GaLiN2Sr [C2/m]
functional: r2SCAN+U ΔSCF, scaled to measurement
predicted lowest Ce³⁺ 4f → 5d excitation energy: 2.30 eV